Simulation summary

Task: estimate the LAK on r²SCAN geometries result for an O atom (bonded to 4 In; 3.60 Å from the defect) at an O vacancy (charge 0; the missing O was bonded to 2 In and 1 Zn; nearest metals In at 1.2 Å, In at 2.1 Å, Zn at 2.2 Å, Zn at 3.1 Å and In at 3.4 Å) in amorphous In-Zn oxide (In:Zn = 5:1) (remark: such values missed their lab check; a learned potential made the glass).
Answer: quadrupole coupling C_Q of ¹⁷O 3.17 MHz

Q: What does PBEsol on r²SCAN geometries give for one Ge interstitial in organosilicate glass (SiCOH) with one CH3 per Si (Fermi level at the middle of the band gap) (remark: not checked against measurements; the glass is a bond-switching model; no lower charge was tried)?
A: The most stable charge state is 0.00 e.

Q: What does r²SCAN+rVV10 give for the band of the Si-H stretch of SiH bonded to three Si (one mode per cell) at the reacting site after the step AsH3(g) → AsH2* + H* (at the two atoms of one dimer (bare Si and bare Si)) on clean Si0.75Ge0.25(001)-2×1 (in-plane cell area of 2.4 nm²) (remark: not checked against measurements; the product may have lower forms)?
A: The infrared intensity (per cell, field normal to the surface) is 12 km/mol.

Q: What does r²SCAN molecular dynamics give for the recoil ejection of TiF from the surface of fluorinated anatase TiO2(101), with 5.2 terminal F and 5.2 bridging F per nm² (collective kick of the TiF unit (shared ligands in) along the surface normal, outward, 5 Ti–O and 1 F–Ti bonds to the surface, Ti at −2.80 Å relative to the highest atom, 1.16 nm² cell, 0 K) (remark: not checked against measurements)?
A: The outward kinetic energy left to the TiF3 once it has escaped (estimated after a recoil of 24.8 eV) is 2.19 eV and the outward kinetic energy left to the TiF3 once it has escaped (estimated after a recoil of 26.13 eV) is 4.14 eV.